According to optB86b-vdW, Al substituting for B in MnB2 (P6/mmm) (1 in 16) (remark: doubtful: it includes the strain energy of another functional's geometry) has a substitution energy of 3.37 eV.
According to r2SCAN, Ba2SiTe4 (P21/m) has a shear modulus (Hill average) of 10.71 GPa, a Young's modulus (Hill average) of 27.90 GPa, a Poisson's ratio (Hill average) of 0.303, a longitudinal speed of sound in a polycrystal of 2.739 km/s, a transverse speed of sound in a polycrystal of 1.457 km/s and an elastic Debye temperature of 143.9 K.
At the LDA level, the (100) surface of Pt3In (I4/mmm) (4.1 Å film) shows a density of states within about 0.2 eV of the Fermi level of 1.129 states/eV per atom.
According to r2SCAN+D3(BJ), a Se dopant on an O site (6-fold site) in monoclinic Cs2CaCd2O4 (C2/m) (1 in 12) has a substitution energy of 1.63 eV.
At the MACE-MPA-0 (machine-learned potential) level, Pb4SnSSe4 (C2/m) shows a lowest optical phonon at the zone centre (negative if imaginary) of 32.23 cm⁻¹.
According to rMS-RPBEl, a neutral Zr-on-Zn antisite in Zr5ZnSb3 (P63/mcm) (36-atom cell) has a density of states within about 0.4 eV of the Fermi level of 0.599 states/eV per atom.
According to PBEsol, orthorhombic TeSeO4 (Ima2) has a formation energy of -0.95 eV per atom.
At the rVV10 level, a sheet of triclinic ZnPS3 (P-1) (1 layer) shows a cleavage energy of 0.32 J/m².